(111)-oriented NiHoC₂ surface (Amm2, orthorhombic), without spin polarization
functional: r2SCAN
E_surf: 1.56 J m⁻²

Mo3S4 (R-3)
functional: r²SCAN+rVV10
volumetric mass density: 5.20 g/cm^3
decomposition energy (negative if stable): 65 meV/atom
cohesion energy: 5.11 eV atom⁻¹
density of states at the Fermi energy: 0.55 per eV per atom
experimental value: density = 5.2 g/cm³ (X-ray density from lattice parameters)